* amorphous In-Zn mixed oxide with a molar In-to-Zn ratio of 2:1, In atom (bonded to 6 O; 2.19 Å from the defect) at an O vacancy (charge +2; the missing O was bonded to 3 In; nearest metals In at 2.2 Å, In at 2.4 Å, In at 2.6 Å, In at 3.2 Å and Zn at 3.3 Å): r2SCAN meta-GGA (remark: such values missed their lab check, which had only other elements; a learned potential made the glass) ¹¹⁵In quadrupolar coupling constant C_Q -152 MHz, asymmetry parameter of the nuclear quadrupole interaction 0.66